Calculated properties

[PBE] Mg₃CdZn₂O₆ (Pm, monoclinic), neutral zinc vacancy (site 2 of 2), 24-atom host supercell: net spin magnetisation per cell = 2 μ_B, maximum atom-resolved spin moment = 0.386 μ_B
[LDA] willemite-II Si₃N₄ (I4̄3d, cubic), neutral nitrogen self-interstitial, 28-atom host supercell: net spin magnetisation per cell = 0.969 μ_B, maximum atom-resolved spin moment = 0.410 μ_B
[HSE06] VSi3C4 (P3m1), B substituting for C (site 4 of 4), 1 in 16: net spin magnetisation per cell = 3.041 μ_B, maximum atom-resolved spin moment = 0.808 μ_B
[PBEsol] VSe₂, vanadium-site aluminum in a sheet, in-plane biaxial strain ε = +1.6%, substitution fraction 1/12 (remark: not the ground state; doubtful): net spin magnetisation per cell = 6.583 μ_B
[r²SCAN] monoclinic Ga₂O₃, oxygen-site nitrogen (site 3 of 3), 16.7% N doping: net spin magnetisation per cell = 1 μ_B, maximum atom-resolved spin moment = 0.318 μ_B
[r²SCAN] kalsilite (KAlSiO4) (P63), neutral Al interstitial, 42-atom cell: net spin magnetisation per cell = 1 μ_B, maximum atom-resolved spin moment = 0.273 μ_B
[vdW-DF-cx] SnWO₅ (Pm, monoclinic), tungsten-site vanadium (site 1 of 2), 1 in every 4 substituted (remark: doubtful: the moment doesn't fit the electron count, so bands are partly filled on this k-mesh): net spin magnetisation per cell = 0.803 μ_B, maximum atom-resolved spin moment = 0.113 μ_B
[r²SCAN] SrS₂ (I4/mcm, tetragonal), sulfur-site phosphorus, 1 in every 16 substituted (remark: doubtful): net spin magnetisation per cell = 1 μ_B
[PBEsol] Sb₂Se₃, selenium-site iodine (site 1 of 3) in a sheet, 16.7% I doping: net spin magnetisation per cell = 0.999 μ_B, maximum atom-resolved spin moment = 0.243 μ_B
[r²SCAN] Mg₅ZnO₆ (C2/m, monoclinic), magnesium-site copper (site 2 of 3), 20% Cu doping: net spin magnetisation per cell = 1 μ_B, maximum atom-resolved spin moment = 0.650 μ_B
[PBE] HfSnO₄ (Cmmm, orthorhombic), neutral hafnium vacancy, 24-atom host supercell: net spin magnetisation per cell = 3.967 μ_B, maximum atom-resolved spin moment = 0.645 μ_B
[LAK] Al₃AsSb₂ (P4̄m2, tetragonal), neutral interstitial hydrogen atom, 24-atom host supercell (remark: doubtful): net spin magnetisation per cell = 0.333 μ_B, maximum atom-resolved spin moment = 0.035 μ_B
[PBE] 2H-SiC, silicon-site aluminum, 1 in every 18 substituted (remark: doubtful): net spin magnetisation per cell = 0.000 μ_B, maximum atom-resolved spin moment = 0.000 μ_B
[PBEsol] Ga₃YN₄ (P4̄3m, cubic), yttrium-site zinc, 1 in every 4 substituted: net spin magnetisation per cell = 1 μ_B, maximum atom-resolved spin moment = 0.125 μ_B
[PBE] AlNbO4 (Pbcn), N substituting for O (next to 1 Al and 2 Nb), 1 in 32: net spin magnetisation per cell = 1 μ_B, maximum atom-resolved spin moment = 0.877 μ_B
[LAK] Hf3ZrO8 (P-4m2), Ta substituting for Hf (site 1 of 2), 16.7% Ta: net spin magnetisation per cell = 1 μ_B, maximum atom-resolved spin moment = 0.719 μ_B
[PBE+D3(BJ)] ordered MoS₀.₅Se₁.₅ (P3m1, trigonal), neutral sulfur-on-molybdenum antisite defect (next to 3 S and 3 Se), 24-atom simulation cell, -1% equibiaxial strain parallel to (0001) (remark: doubtful: the moment doesn't fit the electron count, so bands are partly filled on this k-mesh): net spin magnetisation per cell = 0.552 μ_B, maximum atom-resolved spin moment = 0.077 μ_B
[PBEsol] HfTi₂VO₈ (Pm, monoclinic), titanium-site tungsten (site 2 of 2), 1 in every 4 substituted (remark: doubtful: the moment doesn't fit the electron count, so bands are partly filled on this k-mesh): net spin magnetisation per cell = 3.772 μ_B, maximum atom-resolved spin moment = 1.158 μ_B
[PBEsol] GaAl2N3 (Cm), Hg substituting for Ga (site 1 of 2), 1 in 6 (remark: doubtful: the moment doesn't fit the electron count, so bands are partly filled on this k-mesh): net spin magnetisation per cell = 0.828 μ_B, maximum atom-resolved spin moment = 0.124 μ_B
[HSE06] Ga₂AlN₃ (Cmc2₁, orthorhombic), neutral nitrogen vacancy (site 2 of 3), 24-atom host supercell (remark: doubtful): net spin magnetisation per cell = 0.500 μ_B, maximum atom-resolved spin moment = 0.084 μ_B
[LDA] 2H-LiNbS₂, neutral lithium-on-niobium antisite defect, 32-atom host supercell (remark: doubtful): net spin magnetisation per cell = 0.376 μ_B, maximum atom-resolved spin moment = 0.066 μ_B
[RPBE] alpha-CuInSe₂, indium-site titanium, 10% Ti doping (remark: doubtful: the moment doesn't fit the electron count, so bands are partly filled on this k-mesh): net spin magnetisation per cell = 0.750 μ_B, maximum atom-resolved spin moment = 0.698 μ_B
[PBEsol] ordered Mg₀.₇₅Zn₀.₂₅O (Pm3̄m, cubic), neutral zinc vacancy, 32-atom host supercell (remark: doubtful: the moment doesn't fit the electron count, so bands are partly filled on this k-mesh): net spin magnetisation per cell = 1.706 μ_B, maximum atom-resolved spin moment = 0.124 μ_B
[PBEsol] ordered InSb₀.₇₅As₀.₂₅ (P4̄3m, cubic), neutral arsenic vacancy, 32-atom host supercell (remark: doubtful): net spin magnetisation per cell = 0.000 μ_B, maximum atom-resolved spin moment = 0.000 μ_B